Simulation summary

Measurements on LaAl2 (Fd-3m) find a formation enthalpy of -150.62 kJ/mol (298 K).
Task: estimate the PET-OMat-S (machine-learned potential) result for cubic Laves phase lanthanum dialuminide.
Answer: formation energy from the elements -0.51 eV/atom

Q: What does PET-MAD-S 1.6 (machine-learned potential) give for CMoNNb (space group R3m)?
A: The formation energy from the elements is -0.57 eV/atom.